First-principles data

w-Al0.67Sc0.33N(0001) capacitor (Pt(111) electrodes, shorted, V = 0), 8 cation planes thick, ordered alloy with zigzag chains of the rarer cation, fcc Pt strained to fit the film, abrupt single-domain model, polarized from bottom to top, with one added N atom in the layer of cation plane 6 from the bottom, one per 55 Å², neutral cell, planes counted from the interface that the polarization points away from by r2SCAN+rVV10 (remark: not checked against measurements) -> N(EF) in cation plane 1 0.022 per eV per cation, N(EF) in cation plane 2 0.0026 per eV per cation, N(EF) in cation plane 3 0.0020 per eV per cation, N(EF) in cation plane 4 0.0024 per eV per cation, N(EF) in cation plane 5 0.031 per eV per cation, N(EF) in cation plane 6 0.039 per eV per cation